Calculations on an O atom (in C12H29O4Zr; bonded to H, C and Zr; donating an H bond to O) of reacted Zr(OiPr)4 (turned into C12H29O4Zr (with H from the slab, on O)) on SiO₂(101) (α-cristobalite, single SiOH: 4.9 nm⁻²) (coverage 0.61 per nm²) with r²SCAN+rVV10 (remark: other products may be lower) yield an O–H bond length of 0.97 Å, an O–C bond length of 1.46 Å, an O–Zr bond length of 2.34 Å, a H-bond distance between its own H and the accepting O atom of 1.94 Å and a vertical distance above the highest heavy atom of the adsorbate-free surface of 1.0 Å.